DFT results

Within r²SCAN+rVV10, Sr3CaIr in C2/c is found to have a Fermi-level density of states g(EF) in the presence of SOC of 0.56 per eV per atom.